## (NH4)2H2P2O6 [Pccn]
r2SCAN+rVV10 results
distance to the next valence band: 0.00 eV

## Rb4OI2 [I4/mmm]
r2SCAN+rVV10 results
electron mass (in the ab plane): 0.35 m_e
electron mass (along c): 0.40 m_e